orthorhombic aluminum antimonate in Cmmm; DFT-HSE06; calculated least direct gap 3.95 eV; density 5.80 g/cm³